Q: What does r²SCAN give for CrU2N3 in Immm?
A: The plasma frequency ωp is 1.46 eV, the RMS Fermi velocity is 1.30 ×10⁵ m/s, the ρλ is 33.8 ×10⁻¹⁶ Ω m², the minimum plasma frequency is 1.40 eV, the maximum plasma energy ħω_p is 1.49 eV and the resistivity–mean free path product along the best axis is 29.9 ×10⁻¹⁶ Ω m².